Computed values

DFT-r2SCAN run on Rh2NaP2 [I4/mmm, #139], element: Rh finished: avg. screening shift (Rh 3d5/2) = 0.30 eV
DFT-r2SCAN run on RhBa [Cmcm, #63], element: Rh finished: avg. screening shift (Rh 3d5/2) = 0.18 eV
DFT-r2SCAN run on Rh2CaB2 [Fddd, #70], element: Rh finished: avg. screening shift (Rh 3d5/2) = 0.54 eV